## MoVSe4 (Pc)
LDA results
density of states within about 0.4 eV of the Fermi level: 0.769 states/eV per atom
spin polarisation near the Fermi level: 23.28 %
largest spin moment on one atom: 1.331 μB

## HfZrRe2Si2 (Pm)
PBE results
density of states within about 0.4 eV of the Fermi level: 0.262 states/eV per atom
energy relative to the Amm2 order: -0.241 meV/atom

## NbMoS4 (P-3m1)
LDA results
remark: doubtful
density of states within about 0.4 eV of the Fermi level: 0.353 states/eV per atom

## AlBN2 (P3m1), under 1.5 GPa
PBEsol results
remark: doubtful
density of states within about 0.4 eV of the Fermi level: 0.248 states/eV per atom

## CoNi4Si10 (I4/mmm)
LDA results
density of states within about 0.4 eV of the Fermi level: 0.238 states/eV per atom

## TaNbCo4 (R-3m), -1% strain applied along the [1-100] axis
PBEsol results
density of states within about 0.4 eV of the Fermi level: 1.452 states/eV per atom
spin polarisation near the Fermi level: -2.33 %
largest spin moment on one atom: 0.124 μB
energy relative to the unstrained cell: 1.456 meV/atom
uniaxial stress, positive in tension: -3.663 GPa

## C36 Laves phase NbCo2, under 20 GPa
LAK results
density of states within about 0.4 eV of the Fermi level: 1.246 states/eV per atom

## HfZr2TaN4 (P3m1), under biaxial strain of -1.5% in the (0001) plane
LDA results
density of states within about 0.4 eV of the Fermi level: 0.333 states/eV per atom

## Ba2TaSnO6 (P4/mmm), under biaxial strain of +1.5% in the (001) plane
r2SCAN+SOC results
density of states within about 0.4 eV of the Fermi level: 0.158 states/eV per atom

## TaWMoAsP2 (Cm)
WC results
density of states within about 0.4 eV of the Fermi level: 0.412 states/eV per atom

## FeB-type TiSi (Pnma)
PBE results
density of states within about 0.4 eV of the Fermi level: 0.422 states/eV per atom

## spinel Mg2VO4, spin-paired calculation
PBEsol results
remark: doubtful: the average over energy may be far from the value at the Fermi level itself, and can even change the other way
density of states within about 0.4 eV of the Fermi level: 0.736 states/eV per atom

## W3TaGe2Si6 (C2/m)
PBEsol results
density of states within about 0.4 eV of the Fermi level: 0.235 states/eV per atom

## Nb2Si2CGe3 (Cmm2)
r2SCAN+rVV10 results
density of states within about 0.4 eV of the Fermi level: 0.375 states/eV per atom

## PbSi5C5Sn (Cm)
PBE results
density of states within about 0.4 eV of the Fermi level: 0.174 states/eV per atom

## PbSi5Ge6 (P3m1), +3% strain applied along the [0001] axis
r2SCAN results
density of states within about 0.4 eV of the Fermi level: 0.132 states/eV per atom
energy relative to the unstrained cell: 9.112 meV/atom
uniaxial stress, positive in tension: 4.314 GPa